crystal  case  method  remark  result
HfNi<sub>2</sub>Ga in contact with α-Ga<sub>2</sub>O<sub>3</sub>(0001)  -  DFT-r2SCAN  -  interface energy -1.09 J/m²
a-Sr<sub>0.9</sub>Si<sub>0.1</sub>O<sub>1.1</sub> on top of GaN  -  dielectric-dependent PBE0  a learned potential made the glass  calculated insulator gap 4.718 eV
hexagonal TaB<sub>2</sub>(0001) on an orthorhombic ScAlN<sub>2</sub>(010) [wurtzite (10-10)] substrate  -  r²SCAN+rVV10  this method failed a lab check: work of separation  work of separation 2.39 J/m²
HfO<sub>2</sub>(011) [Pbca] on a monoclinic Mg<sub>3</sub>P<sub>2</sub>O<sub>8</sub>(011) substrate  -  r²SCAN+rVV10  -  work of separation 1.63 J/m²; shortest distance across 1.90 Å; interface dipole -1.06 eV
rocksaline MgMoN<sub>2</sub>(10-14) covered by tetragonal TiSb<sub>2</sub>(110)  -  r²SCAN+rVV10 with HSE06 band edges  this method failed a lab check: a barrier's change between two metals on one substrate  electron barrier 1.04 eV; hole barrier 0.24 eV
Bi-for-Ge/Si substitution at the CoSi<sub>2</sub>(001)/Si<sub>0.5</sub>Ge<sub>0.5</sub>(001) heterointerface  1.62×10¹⁴ per cm²  DFT-r2SCAN  a lone dopant may differ; an idealized interface; this method failed its lab check  electron barrier 0.29 eV; hole barrier 0.31 eV
film of Sc(0001) on Nb<sub>2</sub>C(01−12)  -  r²SCAN+rVV10  -  work of separation 3.42 J/m²; work of adhesion (at most twice the metal's surface energy) 3.00 J/m²; contact angle 0 degrees; spacing 1.78 Å
L12 ThRh<sub>3</sub>(110) on a cubic TiNiSn(110) substrate  -  r²SCAN+rVV10  this method failed a lab check: work of separation  work of separation 4.26 J/m²
crystalline Ta<sub>3</sub>W/a-Al<sub>2</sub>O<sub>3</sub> stack, with 7 O/nm² at the interface  -  DFT-r2SCAN  a learned potential made the glass  work function of the parted electrode 5.102 eV; unrelaxed work of separation 2.263 J/m²
hexagonal SrCuAs(10-12) covered by orthorhombic BiTi<sub>8</sub>O<sub>7</sub>(010)  -  r²SCAN+rVV10 with HSE06 band edges  this method failed a lab check: a barrier's change between two metals on one substrate  electron barrier 0.43 eV; hole barrier 0.09 eV
YRh<sub>5</sub> in contact with N-terminated diamond(001)  -  DFT-r2SCAN  -  interface energy 2.87 J/m²
film of Pd(001) on CuAlO<sub>2</sub>(01−12)  -  r²SCAN+rVV10  this method failed a lab check: a work of adhesion's change between two substrates  work of separation 1.44 J/m²; work of adhesion (at most twice the metal's surface energy) 1.44 J/m²; contact angle 108 degrees